DFT results

## underdense amorphous InGaZnO$_{4}$ of density 5.53 g/cm³, O atom (bonded to 1 In, 1 Ga and 1 Zn; 2.63 Å from the defect) at interstitial H (charge -1; as H on metal; nearest metals Ga at 1.5 Å, Ga at 2.5 Å, Zn at 2.8 Å, Ga at 3.3 Å and Ga at 3.4 Å)
HSE06 on r2SCAN geometries results
remark: such values missed their lab check; a learned potential made the glass; usually not the lowest form at this charge; includes a lasting rearrangement of the glass
quadrupole coupling C_Q of ¹⁷O: 5.11 MHz